bare Al(111) substrate, ordered monolayer of the phosphonic acid C4H11O3P (R-PO(OH)2 → RPO3* + H2, R = butyl), molecules packed at 4.15 per nm², 2 to a cell
functional: optB88-vdW on rev-vdW-DF2 geometries
remark: not checked against measurements; noisy by about 0.05 eV
WF of the uncoated surface: 4.21 eV